Computed values

[harmonic transition-state theory on rev-vdW-DF2] Ir(acac)3* → Ir(acac)2* + acac* step on iridium (211) bearing 5.5 adsorbed CH3 per nm², 1.82 nm² cell, acac: acetylacetonate (remark: this method missed its lab check on clean surfaces' barriers; may be too fast, as any rise to the separated fragments isn't counted): 200 °C forward rate constant, log10(k/s⁻¹) = -12.2, 300 °C forward rate constant, log10(k/s⁻¹) = -7.9, 400 °C forward rate constant, log10(k/s⁻¹) = -4.8, log10 of the reactive uptake coefficient at 300 °C, excluding site blocking by the layer = -21.2
[r2SCAN-D4/SMD//B3LYP-D4] Si–O bond cleavage in Si(OSiH3)F2-OSiH3 (a cluster model of SiO2) by OH⁻ in aqueous solution, 6 further explicit waters, etchant at 1 mol/L, associative path (remark: this method missed its lab check): ΔG(INT3, adduct) vs. separated reactants at 25 °C = 5.4 kJ mol⁻¹, ΔG_TS4 relative to the sum of the isolated reactants (H transfer, T = 25 °C) = 7.8 kJ mol⁻¹, free energy of the adduct INT4 relative to the isolated reactants at 25 °C = 6.8 kJ mol⁻¹, G(fifth intermediate, adduct) − G(separated reactants) at 25 °C = 4.6 kJ mol⁻¹, Gibbs free energy of the product complex relative to the separated reactants at 25 °C = -37.4 kJ mol⁻¹
[binary-encounter-Bethe (BEB) theory on G0W0 levels//ωB97X-D3(BJ)] gaseous SnCl3(OiPr), name: trichloro(isopropoxo)tin (remark: not checked against measurements): peak position of the electron-impact ionization cross section = 72 eV
[DFT-r2SCAN] amorphous indium gallium oxide with an atomic In:Ga ratio of 3:1, In atom (bonded to 6 O; 2.20 Å from the defect) at an O vacancy (charge +2; the missing O was bonded to 3 In and 1 Ga; nearest metals In at 2.1 Å, In at 2.2 Å, In at 2.6 Å, Ga at 2.6 Å and In at 3.6 Å) (remark: such values missed their lab check, which had only other elements; a learned potential made the glass): QCC C_Q for In-115 = 152 MHz, EFG asymmetry parameter η = 0.44
[optB88-vdW//rev-vdW-DF2] H transfer from adsorbed CH3C(CH2)NCHCH to the Ni/Si-terminated NiSi(010) surface (unit cell with b < a < c) to give CH2C(CH2)NCHCH* and H* (remark: not checked against measurements): reaction energy relative to isolated adsorbed species, without coadsorbate interactions = -0.07 eV
[RPBE] diffusion of the pair of substitutional Mo and a vacancy on Al sites along the Σ3 (111)[1-10] symmetric tilt grain boundary in CsCl-type IrAl (remark: not checked against measurements; not relaxed in its magnetic state): point-defect segregation energy from bulk IrAl (negative if exothermic) = -0.72 eV
[PBEsol on rescaled r2SCAN geometries] CuAl2 in I4/mcm, free-standing 1.1 nm thick (100) film, 11 atomic layers, both faces Al-terminated and cut 1.09 Å above the next Al layer, with 3.5 N atoms/nm² adsorbed in an ordered layer on the top face, 300 K, current along [010] (remark: not checked against measurements; partly reconstructed from the ideal cut): ballistic conductance per unit width for a Fermi level shift of -0.2 eV = 8.26 G₀/nm, ballistic conductance per unit width for a Fermi level shift of -0.1 eV = 8.54 G₀/nm, ballistic conductance per unit width for a Fermi level shift of +0.1 eV = 8.09 G₀/nm, ballistic conductance per unit width for a Fermi level shift of +0.2 eV = 7.95 G₀/nm
[HSE06 on r2SCAN geometries] amorphous gallium zinc oxide with an atomic Ga:Zn ratio of 1:1, H atom (of a hydroxyl; nearest O at 0.968 and 2.36 Å; its O has Ga at 1.83 Å (which has 4 O), Ga at 2.04 Å (5 O)) at an O vacancy holding two H (charge +2; as one H on metal and a hydroxyl; the missing O was bonded to 2 Ga and 1 Zn; nearest metals Ga at 1.7 Å, Ga at 1.9 Å, Zn at 2.3 Å, Zn at 2.7 Å and Ga at 3.4 Å) (remark: such values missed their lab check, which had only other elements; a learned potential made the glass): electric quadrupole coupling constant C_Q of the ²H nucleus = 0.291 MHz, EFG asymmetry parameter η = 0.08
[r2SCAN with HSE06 band edges] MgZn3Se4 in P-43m, Rh on Zn's site, an ordered alloy, in the growth that favours it most, with chemical potentials relative to the elements of -0.02 eV for Rh and -0.85 eV for Zn (remark: not checked against measurements): defect formation energy at the valence band maximum (q = +2) = 0.87 eV, defect formation energy at the valence band maximum (q = +1) = 1.05 eV, defect formation energy at the valence band maximum (q = 0) = 1.64 eV, defect formation energy at the valence band maximum (q = -1) = 3.79 eV, defect formation energy at the valence band maximum (q = -2) = 6.99 eV, energy of defect formation with the Fermi level at the gap centre = 1.64 eV
[HISS] cubic indium(III) oxide, Os(In) defect, on the In site with 6 O neighbours at a mean 2.19 Å, net spin 2 μB at charge +3 and 3 μB at charge +2, in a metastable form at charge +2 (remark: this method missed its lab check): E(3+/2+) - E_VBM = 1.19 eV, E_CBM - E(3+/2+) = 2.35 eV
[rev-vdW-DF2] clean (110) facet of RuAl, ordered monolayer of the carboxylic acid C12H24O3 (R-COOH → RCOO* + ½ H2, R = 11-hydroxyundecyl), 3.99 molecules per nm², 1 per cell (remark: r2SCAN+rVV10's magnetism here may be an artefact): number of tail bonds in the gauche conformation = 0 per cell, average number of molecule–surface bonds = 2 per molecule, average O–Ru bond length (molecule–surface) = 2.11 angstrom
[DFT-r2SCAN] Mo-substituted ZnO (P63mc, Zn-site dopant fraction 6.25%, dopant concentration 2.6×10²¹ cm⁻³), periodic array of neutral dopants, at the undoped r2SCAN lattice, site symmetry m, no spin-orbit coupling (remark: not checked against measurements; another form is close in energy, and other methods may prefer it): doping-induced shift of the lowest majority-spin CBM sublevel = -0.187 eV, lowest majority-spin CBM sublevel spectral weight = 76 %, energy shift upon doping of the second-lowest majority-spin level of the split conduction band minimum = 0.039 eV, w2 of the split conduction band minimum (majority spin) = 15 %